First-principles data

We ran DFT-HSE06 on RuAsSe (space group P21/c) (on the lattice of FeAsSe) and found that its average distance from each atom to its closest neighbor is 2.352 Å and its average Ru-site bond length (6 nearest neighbors) is 2.367 Å.

We ran DFT-r2SCAN on Cu5Sn2 (space group P4/mmm) (in the unit cell of Pt5Sn2) and found that its average distance from each atom to its closest neighbor is 2.752 Å and its average first-shell bond length around the Cu site is 2.790 Å.

When RuLiO3 (space group Pmmm) (in the unit cell of RuAgO3) is calculated with DFT-r2SCAN, the average distance from each atom to its closest neighbor is 1.986 Å and the average Li-site bond length (4 nearest neighbors) is 2.287 Å.

We ran DFT-r2SCAN on W4GaGeC2 (space group P-6m2) (on the lattice of V4GaGeC2) and found that its average distance from each atom to its closest neighbor is 2.195 Å and its average W-site bond length (3 nearest neighbors) is 2.068 Å.